First-principles data

formula & space group & method & bulk modulus [GPa] \\
\hline
monoclinic As2Ca3PS3Y3 & No. 8 & PET-MAD-S 1.6 (machine-learned potential) & 61 \\
Co2PtNi2Al5 & P4/mmm & MACE-MPA-0 (machine-learned potential) & 184 \\
Si2S3O & C2 & GGA-PBEsol & 29 \\
Ni4Zn3Ge & I4/mmm & GGA-PBEsol & 174 \\